{"compound": "Ge(110) with a full layer of H, one on each top Ge atom", "system": "etch step (*Ge)(*GeH)2GeI + I2(g) → (*Ge)(*GeH)GeI2 + *GeHI (I2 breaking the Ge-Ge chain bond), 1.36 nm² surface cell", "method": "r2SCAN+rVV10", "remark": "a ligand bridges two atoms, which the equation doesn't show; other bonds change too", "zero-point correction to the reaction energy (from the separated reactants to the product) [eV]": 0.01}